First-principles data

| Compound | System | Theory | Remark | Charge state stable throughout the band gap of Si₀.₇₅Ge₀.₂₅ [e] |
|---|---|---|---|---|
| a Si dangling bond (backed by two Si and one Ge) with N in place of the Si near the interface of HfO2/SiO2 on Si0.75Ge0.25(001) strained to Si | 0.5 Å into the Si0.75Ge0.25 from interface 1, the upper (001) face of Si0.75Ge0.25 against SiO2 | r²SCAN | one site in one model; shallow levels aren't counted | 0.00 |
| normal Si-Si bond near the interface between SiO₂ and Si₀.₇₅Ge₀.₂₅(001) strained to the Si lattice constant | 1.4 Å into the Si0.75Ge0.25 from interface 1, at a site bonded to 1 O + 3 Si | TASK | one site in one model; shallow levels aren't counted | 0.00 |